Calculated properties

K3Hf4Ta2N9 (C2/m) by r2SCAN → density ρ 9.08 g/cm³, ΔE vs. competing phases 74 meV atom⁻¹, cohesive energy (E_coh) 6.23 eV/atom, DOS at the Fermi level 0.29 per eV per atom
GaNiTa (No. 74) by r2SCAN → density ρ 12.47 g/cm³, cohesive energy (E_coh) 5.54 eV/atom, DOS at the Fermi level 0.762 per eV per atom
molybdenite (MoS₂) (No. 194) by r²SCAN+rVV10 → density ρ 4.90 g/cm³, ΔE vs. competing phases -183 meV atom⁻¹, cohesive energy (E_coh) 5.02 eV/atom [experiment: density = 5060 kg/m³ (hexagonal, 298 K), cohesive energy = 5.13 eV per atom (heats of formation)]
Ba₇ZrB₆O₁₈ (No. 148) by G0W0 from r²SCAN → calculated fundamental band gap from G₀W₀ 6.92 eV